Simulation summary

crystal  symmetry  functional  speed of sound (shear waves, polycrystal) [km/s]  θD from the mean sound velocity [K]
InGa4P3As2  I-4m2  DFT (LDA)  3.056  362.8
YIn  R-3m, rhombohedral  DFT (PBEsol)  1.923  218.2
Hf2ZrTe3H6  Cm  DFT (r2SCAN)  2.728  373.4
ordered Ga₀.₅Al₀.₅N  P3m1, trigonal  DFT (PBEsol)  4.868  725.5
InGa₃S₂Se₄  P1, triclinic  DFT (PBEsol)  1.966  223.4
LaAlSeS  Pm, monoclinic  DFT (PBEsol)  2.797  328.5
Mg₂PbHg₃Se₃Te₃  Cm, monoclinic  DFT (PBEsol)  1.290  136.6
MoGaO₄  I4₁md, tetragonal  DFT (PBEsol)  3.804  578.4
MnFeCo₂Ni₈  Fmm2, orthorhombic  MEAM (force field)  3.067  456.7
ZnCd₂HgS₃Se  Pm, monoclinic  Stillinger-Weber (force field)  2.433  278.7
Mn4Rh4Bi3Sb  P-43m  SevenNet-l3i5 (machine-learned potential)  1.707  210.7
Cd₂HgZnSTe₃  Amm2, orthorhombic  Stillinger-Weber (force field)  1.802  193.8